{"formula": "ordered BeTe0.5S0.5", "sg": "No. 122", "case": "N_S", "xc": "r²SCAN with HSE06 band edges", "remark": "further charges may be stable", "ε(0/1-) − Ev [eV]": 0.48, "Ec − ε(0/1-) [eV]": 2.51}
{"formula": "(010)-oriented CdC6O4Cl2·3H2O surface", "sg": "No. 15", "case": "terminated by 2 H, with half a plane of O4H4 and 2 Cl beneath", "xc": "r²SCAN+rVV10", "scalar surface stress ½ Tr f (positive if tensile) [N/m]": -0.1}